Calculated properties

With r2SCAN+rVV10, we obtain for the band of the rock of CH3 bonded to O (mixed with the O-C stretch of CH3 bonded to O; 7 modes per cell) at the reacting site after the step Si-H* + Hf(OMe)4 → Si-Hf(OMe)3* + MeOH on H-terminated Si(100)-(2×1) (one H per dimer atom) (slab model with a cell area of 1.2 nm²) (remark: the product may have lower forms) an intensity-weighted band center in the harmonic approximation of 1177 cm⁻¹ and a harmonic wavenumber with deuterium substituted for hydrogen of 993 cm⁻¹.

Calculations on the band of the Si-O stretch of O bonded to Al and Si (mixed with the Al-O stretch of O bonded to Al and Si; one mode per cell) at the reacting site after the step O-H* + SiMe3(NMe2) → O-SiMe3* + HNMe2 on AlN(10-10) fully covered with Al–OH and N–H groups (one adsorbate per top-layer Al or N) (slab model with a cell area of 0.9 nm²) with PBEsol (remark: not checked against measurements; the product may have lower forms) yield an absolute IR intensity A per cell (E-field perpendicular to the surface) of 230 km/mol.

With harmonic transition-state theory on RPBE//rev-vdW-DF2, we obtain for SiH₂Cl₂* scission to SiH₂Cl* + Cl* on Si-terminated PtSi (011) (axis convention b < a < c) precovered by 17.7 Pt nm⁻² (periodic surface cell of 1.58 square nanometres) (remark: an adsorbed state may be short-lived; it may split as it lands; the path may rise further; only an estimate, as no saddle converged; further bonds break past the saddle; the reactant is unbound in this method, so this means little) a lg(k_fwd/s⁻¹) at 200 °C of 11.6, a lg(k_fwd/s⁻¹) at 300 °C of 11.7 and a lg(k_fwd/s⁻¹) at 400 °C of 11.8.

Calculations on H interstitial in an amorphous Sn-Zn mixed oxide (Sn:Zn = 1:2 by moles of metal) (avg. over sites) with HISS (remark: a learned potential made the glass; not checked against measurements) yield a minimum activation energy for a single proton jump to another O, charge state +1 of 0.72 eV.

Calculations on CrSi₂ (P6₂22) (C40 phase, pure shear stress on the (11-21) plane in the [1-100] direction) with RPBE (remark: the same calculation in r2SCAN missed its lab check) yield an ideal shear strength τ_max (first peak of true stress vs. strain) of 21.9 GPa.

With r2SCAN-D4/SMD//B3LYP-D4, we obtain for the aqueous cleavage of the Ge-O bond of GeH2(GeH3)-OH (a cluster model of germanium) by water (3 further explicit waters, in pure water, associative path) (remark: this method missed its lab check) a Gibbs free energy of the reactant complex relative to the separated reactants at 25 °C of 11.1 kJ/mol, a free energy of the adduct intermediate relative to the isolated reactants at 25 °C of 89.9 kJ/mol and a product-complex free energy at 25 °C, referenced to the free reactants of 13.4 kJ/mol.

Calculations on 2H-CdS (P6₃mc) with Ga substituting for 2.78% of the Cd, 5.5×10²⁰ cm⁻³ (periodic impurity array (q = 0), undoped r2SCAN+rVV10 latt. params., w/o SOC) with r2SCAN (remark: not checked against measurements) yield an E_F − E_C of 0.931 eV.

Calculations on an O atom (neighbours In at 2.16 Å (which has 5 O), In at 2.17 Å (5 O), In at 2.21 Å (5 O), In at 2.31 Å (6 O); 2.88 Å from the defect) at an O vacancy holding two H (charge 0; as two H on metals; the missing O was bonded to 4 In; nearest metals In at 2.2 Å, In at 2.2 Å, In at 2.3 Å, In at 2.4 Å and Ga at 3.7 Å) in a-In-Ga-O (cation ratio In:Ga = 2:1) with r2SCAN (remark: such values missed their lab check; a learned potential made the glass) yield a ¹⁷O quadrupolar coupling constant C_Q of -3.10 MHz and an EFG tensor asymmetry of 0.69.

With HSE06, we obtain for the niobium-strontium pair (NbHf–SrHf) in monoclinic HfO₂ (charge 0, spin 1/2, about C1 symmetry, nucleus: Nb with 7 O at 1.83 to 2.27 Å, part of the defect, 3.87 Å from the atom with the most spin) (remark: this charge is never the stable one) a ∫(ρ↑ − ρ↓) dV over the atom's Voronoi cell of 0.000 electrons.

Calculations on a surface Pd atom (bonded to 9 Pd, and to Si of the adsorbate; level with the adsorbate-free surface's top heavy atom) beside reacted SiH4 (split into SiH (on Pd) and 3 × H (on Pd)) on bare (111)-oriented palladium surface (θ = 0.95 nm⁻²) with r2SCAN on r2SCAN+rVV10 geometries (remark: other products may be lower) yield a ground-state Bader charge of Pd of -0.40 e and a Bader charge on Pd in the core-hole state, including the charge of the hole of -0.13 e.

Calculations on the iron-lithium pair (FeGa–LiGa) in beta-Ga₂O₃ (charge -2, spin 5/2, on the Ga site with 6 O at a mean 2.00 Å and the Ga site with 6 O at a mean 2.00 Å, about C1 symmetry, nucleus: Ga with 4 O at 1.79 to 1.88 Å, 3.23 Å from the atom with the most spin) with HSE06 (remark: the isotropic part lacks core polarization) yield a principal value of A(⁶⁹Ga) closest to zero of 12.5 MHz, an intermediate-magnitude principal value of the ⁶⁹Ga hyperfine tensor of 13.2 MHz and a principal value of A(⁶⁹Ga) with the greatest magnitude of 16.5 MHz.

Calculations on an In atom (bonded to 5 O; 3.41 Å from the defect) at an O vacancy (charge 0; the missing O was bonded to 1 In and 2 Zn; nearest metals In at 1.2 Å, Zn at 1.8 Å, Zn at 1.8 Å, In at 3.4 Å and Zn at 3.5 Å) in a-In-Zn-O (cation ratio In:Zn = 1:1) with HSE06 on r2SCAN geometries (remark: such values missed their lab check, which had only other elements; a learned potential made the glass) yield a C_Q(¹¹⁵In) of -155 MHz.